First-principles data

O vacancy with 2 H atoms added near the interface between amorphous Al₂O₃ and β-Ga₂O₃(2̄01), 3.1 Å into the amorphous Al2O3 from interface 1
functional: r²SCAN
remark: one site in one model; a lower structure may be missing; the passivant doesn't stay bonded at the defect; its depth differs with its charge; not checked against measurements
binding energy (positive if bound) relative to 2 separate atoms of interstitial H 5.3 Å into the amorphous Al2O3 (Fermi level at the VBM of β-Ga2O3): -1.83 eV
binding energy (positive if bound) relative to 2 separate atoms of interstitial H 5.3 Å into the amorphous Al2O3 (Fermi level at mid-gap of β-Ga2O3): -1.83 eV